Calculated properties

* Y3Ge2 [P4/mbm], (1 0 1)-oriented surface, 3.7 Å thick: r2SCAN electron work function 3.05 eV
* L12 Al3Ti, (1 1 1)-oriented surface, 11.4 Å thick: r2SCAN average nearest-neighbor distance ⟨dNN⟩ 2.731 Å, z_max − z_min of the slab's atomic positions 9.495 Å, minimum interatomic distance 2.669 Å
* ScGaN2 [R-3m], (10-10) surface, 5.4 Å film: r2SCAN calculated smallest valence-to-conduction band gap at the same k-point 1.167 eV
* Rh2Pt [I4/mmm]: mBEEF (remark: doubtful: it includes the strain energy of another functional's geometry) enthalpy of formation -0.03 eV per atom
* PtLaBN [P4/nmm], (1 0 0)-oriented surface, 9.5 Å thick: PBEsol electron work function 3.24 eV
* Zn3AuPd2 [P4/mmm]: PBEsol N(E) within ~0.4 eV of EF 0.289 states/eV per atom
* AcFBrI [R3m], sheet, 2 layers: rVV10 (remark: doubtful) ionization energy 6.64 eV
* Nb2NiS4Se2 [C2/m], two-dimensional (2D) nanosheet, layer number N = 1: r2SCAN+D3(BJ) N(E) within ~0.2 eV of EF 0.179 states/eV per atom
* Sb4AsPTeS3 [Cm]: r2SCAN+D3(BJ) hole conductivity effective mass (directional harmonic mean) 0.207 mₑ, enthalpy of mixing ΔH_mix from the Cm end members Sb4As2TeS3 and Sb4P2TeS3 5.750 meV per atom
* CoRuHfSc [P4mm], niobium incorporated on the hafnium sublattice (Nb_Hf), 1 of 8 replaced: PBEsol substitution energy 0.78 eV
* Ge5Si2C [Cmm2], neutral Ge-on-C antisite, 32-atom cell, from the pure elements: LDA (remark: doubtful: it includes the strain energy of another functional's geometry) E_f -2.35 eV
* Ga2NiRhLa [P4/nmm], neutral gallium vacancy (V_Ga) (5-fold site), 30-atom simulation cell: MS-B86bl N(E) within ~0.4 eV of EF 0.581 states/eV per atom
* GaAlSe3 [Cmc21], sheet, 1 layer: evGW0@r2SCAN calculated band gap 3.73 eV
* Cr3CN [Cmcm], oxygen incorporated on the nitrogen sublattice (O_N), 1 of 6 replaced: HSE06 N(E) within ~0.4 eV of EF 0.404 states/eV per atom
* Pd2PtRu3Si3 [Pm], neutral ruthenium antisite on the silicon site (Ru_Si) (site 3 of 3), pure-element reservoirs, 36-atom supercell: r2SCAN+SOC (remark: doubtful: it includes the strain energy of another functional's geometry) E_f 3.06 eV
* In3CuAg3 [P63/mmc], (10-11)-oriented surface, 7.6 Å thick: r2SCAN+D3(BJ)-ATM N(E) within ~0.2 eV of EF 0.429 states/eV per atom
* tetragonal rutile VO2: r2SCAN lattice parameter a 4.545 Å, c lattice constant 2.836 Å, crystal density 4.702 g/cm^3, average nearest-neighbor distance ⟨dNN⟩ 1.913 Å, minimum interatomic distance 1.913 Å; vs observed: a = 4.53, c = 2.869 Å (rutile, tetragonal high-temperature phase), density 4.65 g/cm³ (tetragonal, theoretical density)
* K2CsBr3 [P-3m1]: HISS calculated widest gap in the density of states around EF 5.981 eV, calculated energy separation between the highest filled and lowest empty states 5.981 eV
* FrCuO [Cmcm], (100) surface, 15.2 Å film: PBEsol ionization energy 2.41 eV
* Mo2WTaSe8 [Cm]: r2SCAN+D3(BJ) lattice parameter a 26.46 Å, cell parameter along the b axis 3.341 Å, c lattice constant 5.793 Å
* WRu2Ni [P4/mmm], neutral Ni vacancy, 32-atom cell: HSE06 N(E) within ~0.4 eV of EF 0.457 states/eV per atom
* Ag5CuSn6 [R-3]: r2SCAN N(E) within ~0.4 eV of EF 0.360 states/eV per atom
* Zn6TaTi2 [P6/mmm]: r2SCAN N(E) within ~0.2 eV of EF 0.645 states/eV per atom
* La5Pb3Se [P63/mcm], neutral Se interstitial, 36-atom cell: rev-vdW-DF2 N(E) within ~0.4 eV of EF 0.672 states/eV per atom